Computed values

When a sheet of Ta2PdS6 (C2/m) (2 layers) is calculated with DFT-LDA, the cleavage energy Ecl is 0.32 J m-2. When PdSeS (P21/c) is calculated with AM05, the calculated electronic gap between occupied and empty levels is 0.000 eV. When alpha-HGaO2 (010) (film thickness 6.0 Å) is calculated with GGA-PBE, the ionization potential is 7.39 eV. We ran MACE-MPA-0 (machine-learned potential) on the (100) surface of Fe2Co5 (C2/m) (11.8 Å film) and found that its specific surface energy is 2.64 J m-2.